r²SCAN+rVV10 run on amorphous InGaZnO₄ with a surface OH density of 6.9 nm⁻², surface O atom (bonded to 2 Ga, and to Zn of the adsorbate; 1.2 Å below the adsorbate-free surface's top heavy atom) beside the adsorbed product of the step O-ZnEt* + H2O → O-Zn(OH)* + C2H6 (earlier: ZnEt2 binds at O-H and loses Et as C2H6), surface coverage 0.86 nm⁻² (remark: one small patch, and a learned potential made the glass; the surface is metastable, as it has a lower form; the product may have lower forms) finished: shortest bond length O-Ga = 1.81 Å, longest bond length O-Ga = 1.82 Å, bond length O-Zn (to the adsorbate) = 2.03 Å
HSE06-D3//r²SCAN+rVV10 run on HF adsorbed on α-cristobalite SiO2(101) with 4.9 single silanols per nm², coverage 0.61 per nm², intact (remark: the same calculation in r2SCAN+rVV10 missed its lab check) finished: adsorption energy (negative if bound) = -0.67 eV